DFT results

crystal; space group; theory; remark; mean electron mass [electron masses]
Pb4MgSe5; I4; r²SCAN; -; 0.22
CsAsH; C2/m; GGA-PBEsol; doubtful; 0.41